Calculated properties

Calculations on a Si dangling bond (backed by two Si and one O) with added H near the interface of SiO2 on Si0.75Ge0.25(001) strained to Si (0.8 Å into the Si0.75Ge0.25 from interface 2) with r2SCAN (remark: one site in one model; a lower structure may be missing; the same calculation in HSE06 missed its lab check) yield a binding energy (positive if bound) relative to a free H atom (charge 0 before and after) of 3.36 eV, a binding energy (positive if bound) relative to a free H atom (Fermi level at the VBM of Si0.75Ge0.25) of 3.30 eV, a binding energy (positive if bound) relative to a free H atom (Fermi level at mid-gap of Si0.75Ge0.25) of 3.36 eV and a binding energy (positive if bound) relative to a free H atom (Fermi level at the CBM of Si0.75Ge0.25) of 3.36 eV.

Calculations on an O vacancy with added H near the interface of amorphous La2O3 on amorphous SiO2 (2.4 Å into the amorphous La2O3 from interface 1) with HISS (remark: one site in one model; not checked against measurements) yield a binding energy (positive if bound) relative to a free H atom (charge +1 before and after) of 3.43 eV and a binding energy (positive if bound) relative to a free H atom (charge 0 before and after) of 3.22 eV.

With HISS, we obtain for Zn on Ga's site with added H near the interface of Si3N4 on the polar faces of GaN (3.5 Å into the GaN from interface 1, the Ga face, (0001), of GaN against Si3N4) (remark: one site in one model; its depth differs with its charge; not checked against measurements) a binding energy (positive if bound) relative to a free H atom (charge 0 before and after) of 4.80 eV, a binding energy (positive if bound) relative to a free H atom (Fermi level at the VBM of GaN) of 4.80 eV, a binding energy (positive if bound) relative to a free H atom (Fermi level at mid-gap of GaN) of 3.76 eV and a binding energy (positive if bound) relative to a free H atom (Fermi level at the CBM of GaN) of 1.73 eV.

Calculations on near-interface C_Si–H complex in the SiO2/4H-SiC(11-20) system (2.3 Å into the 4H-SiC from interface 1) with HSE06 (remark: one site in one model; its depth differs with its charge; not checked against measurements) yield a binding energy (positive if bound) relative to a free H atom (charge +1 before and after) of 3.62 eV and a binding energy (positive if bound) relative to a free H atom (Fermi level at the VBM of 4H-SiC) of 3.29 eV.

With r2SCAN+rVV10, we obtain for an O dangling bond (backed by one Si) with added H near the interface of amorphous SiO2 on monolayer MoS2 (1.1 Å into the amorphous SiO2 from interface 1) (remark: one site in one model; a lower structure may be missing; the same calculation in HSE06 missed its lab check) a binding energy (positive if bound) relative to a free H atom (Fermi level at the VBM of monolayer MoS2) of 5.11 eV, a binding energy (positive if bound) relative to a free H atom (Fermi level at mid-gap of monolayer MoS2) of 4.25 eV and a binding energy (positive if bound) relative to a free H atom (Fermi level at the CBM of monolayer MoS2) of 3.38 eV.

With HSE06, we obtain for C_O-H complex near the a-Al2O3/a-InGa3Zn2O8 interface (1.8 Å into the amorphous InGa3Zn2O8 from interface 1) (remark: one site in one model; includes a wider rearrangement of the stack; an unsure charge correction; the passivant doesn't stay bonded at the defect; its depth differs with its charge; not checked against measurements) a binding energy (positive if bound) relative to a free H atom (charge +4 before and after) of 1.61 eV.

Calculations on V_O + H near the interface of amorphous HfO2 on single-layer WS2 (1.1 Å into the amorphous HfO2 from interface 1) with HISS (remark: one site in one model; the defect moves or rebonds away from this site; a lower structure may be missing; the passivant doesn't stay bonded at the defect; includes a wider rearrangement of the stack; not checked against measurements) yield a binding energy (positive if bound) relative to a free H atom (Fermi level at the VBM of monolayer WS2) of 4.27 eV and a binding energy (positive if bound) relative to a free H atom (Fermi level at mid-gap of monolayer WS2) of 3.19 eV.

Calculations on H-decorated N_Si near the (001) Si–Si3N4 interface (4.3 Å into the Si from interface 1) with r2SCAN (remark: one site in one model; the passivant doesn't stay bonded at the defect; not checked against measurements) yield a binding energy (positive if bound) relative to a free H atom (charge 0 before and after) of 3.03 eV, a binding energy (positive if bound) relative to a free H atom (Fermi level at the VBM of Si) of 2.22 eV, a binding energy (positive if bound) relative to a free H atom (Fermi level at mid-gap of Si) of 2.60 eV and a binding energy (positive if bound) relative to a free H atom (Fermi level at the CBM of Si) of 2.89 eV.

With r2SCAN, we obtain for near-interfacial V_O defect with one H atom added, a-SiO2 on a-InGaZnO4 (3.1 Å into the amorphous InGaZnO4 from interface 2) (remark: one site in one model; a lower structure may be missing; the passivant doesn't stay bonded at the defect; its depth differs with its charge; not checked against measurements) a binding energy (positive if bound) relative to a free H atom (charge +2 before and after) of 2.63 eV.

Calculations on V_S + H near the interface of amorphous Al2O3 on single-layer MoS2 (1.5 Å into the monolayer MoS2 from interface 1) with r2SCAN+rVV10 (remark: one site in one model; not checked against measurements) yield a binding energy (positive if bound) relative to a free H atom (charge 0 before and after) of 2.70 eV, a binding energy (positive if bound) relative to a free H atom (charge -2 before and after) of 2.56 eV and a binding energy (positive if bound) relative to a free H atom (Fermi level at mid-gap of monolayer MoS2) of 2.70 eV.

With HISS, we obtain for an interfacial N-vacancy–H complex in the coherently strained Al0.25Ga0.75N/GaN(0001) heterostructure (1.6 Å into the Al0.25Ga0.75N from interface 2, the N face, (000-1), of GaN against Al0.25Ga0.75N) (remark: one site in one model; not checked against measurements) a binding energy (positive if bound) relative to a free H atom (charge +1 before and after) of 1.44 eV, a binding energy (positive if bound) relative to a free H atom (charge 0 before and after) of 2.58 eV and a binding energy (positive if bound) relative to a free H atom (Fermi level at the CBM of GaN) of 2.30 eV.

Calculations on Si_Hf-H complex near the a-HfO2/a-InGaZnO4 interface (2.6 Å into the amorphous HfO2 from interface 1) with HISS (remark: one site in one model; its depth differs with its charge; not checked against measurements) yield a binding energy (positive if bound) relative to a free H atom (charge +1 before and after) of 4.80 eV and a binding energy (positive if bound) relative to a free H atom (Fermi level at the CBM of amorphous InGaZnO4) of 2.84 eV.

With r2SCAN, we obtain for a C dangling bond (backed by three C) with added H near the interface of SiO2 on diamond(111) (0.9 Å into the diamond from interface 1) (remark: one site in one model; a lower structure may be missing; not checked against measurements) a binding energy (positive if bound) relative to a free H atom (charge 0 before and after) of 4.47 eV, a binding energy (positive if bound) relative to a free H atom (Fermi level at the VBM of diamond) of 4.47 eV, a binding energy (positive if bound) relative to a free H atom (Fermi level at mid-gap of diamond) of 4.47 eV and a binding energy (positive if bound) relative to a free H atom (Fermi level at the CBM of diamond) of 2.77 eV.

With HSE06, we obtain for (V_N + H) near the interface of GaN(1-100) with overlying SiO2 (0.5 Å into the GaN from interface 1) (remark: one site in one model; includes a wider rearrangement of the stack; not checked against measurements) a binding energy (positive if bound) relative to a free H atom (charge -2 before and after) of 2.69 eV.

With HSE06, we obtain for near-interfacial V_O defect with one H atom added, a-HfO2 on a-Al2O3 (1.9 Å into the amorphous HfO2 from interface 1) (remark: one site in one model; the defect moves or rebonds away from this site; a lower structure may be missing; the passivant doesn't stay bonded at the defect; a nearby site is lower; a lower state of another sort isn't counted; includes a wider rearrangement of the stack; its depth differs with its charge; not checked against measurements) a binding energy (positive if bound) relative to a free H atom (charge +2 before and after) of -0.95 eV.

With HSE06, we obtain for a regular Si–Si bond with a single additional H atom, near the SiO2/unstrained Si0.5Ge0.5(001) interface (0.7 Å into the Si0.5Ge0.5 from interface 2) (remark: one site in one model; not checked against measurements) a binding energy (positive if bound) relative to a free H atom (charge 0 before and after) of 1.15 eV, a binding energy (positive if bound) relative to a free H atom (Fermi level at the VBM of Si0.5Ge0.5) of 1.70 eV and a binding energy (positive if bound) relative to a free H atom (Fermi level at mid-gap of Si0.5Ge0.5) of 1.24 eV.

Calculations on H-decorated P_Si near the (001) Si–HfO2 interface (0.4 Å into the Si from interface 1, the upper (001) face of Si against HfO2) with HSE06 (remark: one site in one model; includes a wider rearrangement of the stack; the passivant doesn't stay bonded at the defect; not checked against measurements) yield a binding energy (positive if bound) relative to a free H atom (charge +1 before and after) of 0.91 eV and a binding energy (positive if bound) relative to a free H atom (Fermi level at the VBM of Si) of 2.01 eV.

With HSE06, we obtain for H-decorated P_Si near the (001) Si–Si4O5N2 interface (1.0 Å into the Si from interface 1) (remark: one site in one model; not checked against measurements) a binding energy (positive if bound) relative to a free H atom (charge +1 before and after) of 1.70 eV, a binding energy (positive if bound) relative to a free H atom (charge 0 before and after) of 3.03 eV, a binding energy (positive if bound) relative to a free H atom (Fermi level at the VBM of Si) of 2.05 eV, a binding energy (positive if bound) relative to a free H atom (Fermi level at mid-gap of Si) of 2.41 eV and a binding energy (positive if bound) relative to a free H atom (Fermi level at the CBM of Si) of 2.97 eV.

Calculations on near-interfacial V_O defect with one H atom added, a-Al2O3 on a-SiO2 (2.6 Å into the amorphous Al2O3 from interface 1) with HSE06 (remark: one site in one model; includes a wider rearrangement of the stack; a lower structure may be missing; the passivant doesn't stay bonded at the defect; not checked against measurements) yield a binding energy (positive if bound) relative to a free H atom (charge +2 before and after) of 0.26 eV.

Calculations on an aluminum dangling bond with three N neighbours plus an added H atom, near the interface of Si3N4 grown on the polar faces of Al0.25Ga0.75N (0.7 Å into the Al0.25Ga0.75N from interface 1, the metal face, (0001), of Al0.25Ga0.75N against Si3N4) with HISS (remark: one site in one model; a lower structure may be missing; a form with H as a separate proton is probably lower; not checked against measurements) yield a binding energy (positive if bound) relative to a free H atom (charge 0 before and after) of 3.73 eV and a binding energy (positive if bound) relative to a free H atom (Fermi level at the VBM of Al0.25Ga0.75N) of 0.04 eV.

With HSE06, we obtain for an O vacancy with added H near the interface of amorphous Al2O3 on β-Ga2O3(-201) (3.1 Å into the amorphous Al2O3 from interface 1) (remark: one site in one model; a lower structure may be missing; not checked against measurements) a binding energy (positive if bound) relative to a free H atom (Fermi level at the CBM of β-Ga2O3) of 2.91 eV.

Calculations on a V_O–H complex near the o-Hf0.5Zr0.5O2(100)/a-SiO2 interface (5.9 Å into the orthorhombic Hf0.5Zr0.5O2 from interface 1) with r2SCAN (remark: one site in one model; the passivant doesn't stay bonded at the defect; a nearby site is lower; a lower state of another sort isn't counted; its depth differs with its charge; not checked against measurements) yield a binding energy (positive if bound) relative to a free H atom (Fermi level at the VBM of orthorhombic Hf0.5Zr0.5O2) of 4.13 eV.

With HISS, we obtain for the Si dangling bond backed by N_2O, with added H, in the interface region of Si2N2O on a Si(001) substrate (3.4 Å into the amorphous Si2N2O from interface 2) (remark: one site in one model; a lower structure may be missing; not checked against measurements) a binding energy (positive if bound) relative to a free H atom (Fermi level at mid-gap of Si) of 2.51 eV and a binding energy (positive if bound) relative to a free H atom (Fermi level at the CBM of Si) of 3.22 eV.

With HISS, we obtain for N_O-H complex near the a-Al2O3/a-InGaZnO4 interface (6.5 Å into the amorphous InGaZnO4 from interface 1) (remark: one site in one model; includes a wider rearrangement of the stack; its depth differs with its charge; not checked against measurements) a binding energy (positive if bound) relative to a free H atom (charge +1 before and after) of 2.48 eV.